DFT results

Q: What does RPBE give for a phosphorus dopant on a selenium site in 2H-tungsten(IV) selenide (P63/mmc, hexagonal) (2H phase, experimental lattice constants, charge state 0, C_3v symmetry)?
A: The mean separation of the defect's phosphorus atom from 3 neighbouring tungsten atoms is 2.419 Å.